Computed values

compound	symmetry	case	functional	remark	result
AgIn2SbTe2	Cmc21	-	MS1	doubtful: it includes the strain energy of another functional's geometry	formation energy -0.17 eV/atom
LaPdSb2	P4/nmm	(100) surface, 8.9 Å film	HSE06	-	theoretical band gap 0.00 eV
CaMgAl	P-62m	Ge substituting for Al (next to 6 Ca and 3 Mg), 1 in 9	PBEsol	-	density of states within about 0.4 eV of the Fermi level 0.474 states/eV per atom
ScPd$_4$Au$_5$	P-1	-	WC	-	theoretical band gap 0.00 eV
Al3TeSe3	Pm	-	SG4	doubtful: it includes the strain energy of another functional's geometry	energy of mixing from Al3Se4 and Al3Te4 in the R-3m structure 23.33 meV/atom
cinnabar-type HgTe	-	substitutional Ge impurity at the Te site (GeTe), with 16.7% germanium	r2SCAN	-	lattice constant a 4.609 Å; lattice constant c 9.878 Å; mean distance from the doped site to its 2 nearest neighbours 2.583 Å; change in volume per atom -4.407 %
InGa$_2$Al$_4$P$_7$	Imm2	neutral In on the P site (InP) (site 7 of 7), supercell size: 28 atoms	r2SCAN	-	mean outward shift of the defect site's first shell of neighbours 0.188 Å; largest shift of a host atom 0.234 Å
Zr$_3$MnAl$_3$Si$_2$	P-62m	neutral vacancy on the Zr sublattice (VZr), 27-atom supercell, elemental reference states	PET-OMat-S (machine-learned potential)	-	formation energy 3.10 eV
Ba$_2$Pd$_3$AgSb$_4$	P-4m2	neutral vacancy on the Pd sublattice (VPd) (4-fold site), 30-atom supercell, elemental reference states	HSE06	doubtful: it includes the strain energy of another functional's geometry	formation energy 1.33 eV
La$_2$Zn$_6$Ge$_3$ (10-10)	P-62m	19.7 Å thin film	HSEsol	-	work function 3.20 eV
CoPd$_4$Ni$_3$ (11-20)	P3m1	5.3 Å thin film	HSE06	-	work function 4.61 eV
Ti3Ge	I4/mmm	-	r2SCAN	-	density of states within about 0.4 eV of the Fermi level 1.008 states/eV per atom
Ruddlesden–Popper Sr$_3$Ti$_2$O$_7$	I4/mmm	substitutional Mo impurity at the Sr site (MoSr) (12-fold site), on 1 of 12 sublattice sites	r2SCAN	-	lattice constant a 3.883 Å; lattice constant c 20.40 Å; mean distance from the doped site to its 12 nearest neighbours 2.722 Å; change in volume per atom -0.684 %
Sr2CaPbTe4	P2/m	neutral Pb vacancy, 32-atom cell, from the pure elements	LDA	doubtful: it includes the strain energy of another functional's geometry	formation energy 3.24 eV
CrRh$_2$Co (100)	I4/mmm	3.7 Å thin film	r2SCAN	-	magnetic moment 1.63 μB/atom
TiPdSi (10-10)	P-62m	9.2 Å thin film	HSE06	-	density of states within about 0.2 eV of the Fermi level 0.441 states/eV per atom